Computed values

formula	case	functional	remark	result
amorphous SiO2 surface with an OH density of 4.1 nm⁻²	bis(ethylcyclopentadienyl)ruthenium adsorbed on a full inhibitor layer of dichlorodimethylsilane (bound by SiMe2Cl2 + H* → SiC2H6Cl* + HCl; 2.8 per nm²), less one molecule per cell,, 1.45 nm² cell, gas at 10 Pa	transition-state theory on HSE06-D3(BJ)//r2SCAN+rVV10	not checked against measurements; one patch of a glass that a learned potential made; the slab has a lower form; with estimated vibrations	common logarithm of the fraction of sites occupied by the intact molecule at equilibrium at 250 °C, disregarding reactions -6.2
pristine W(110)	MoOF4 adsorbed on a full inhibitor layer of bis(dimethylamino)dimethylsilane (bound by SiMe2(NMe2)2 → SiC4H12N* + C2H6N*; 1.3 per nm²), 1.48 nm² cell, gas at 10 Pa	transition-state theory on rev-vdW-DF2//r2SCAN+rVV10	not checked against measurements; with estimated vibrations	common logarithm of the fraction of sites occupied by the intact molecule at equilibrium at 400 °C, disregarding reactions -5.2
amorphous Si3N4 with 4.3×10¹⁴ cm⁻² NH2 and 4.3×10¹⁴ cm⁻² NH	bis(ethylcyclopentadienyl)ruthenium adsorbed on a full inhibitor layer of butylamine (bound by BuNH2 → C4H11N*; 1.7 per nm²), less one molecule per cell,, 1.16 nm² cell, gas at 10 Pa	transition-state theory on optB88-vdW//r2SCAN+rVV10	not checked against measurements; one patch of a glass that a learned potential made; the slab has a lower form; with estimated vibrations	common logarithm of the fraction of sites occupied by the intact molecule at equilibrium at 250 °C, disregarding reactions -2.6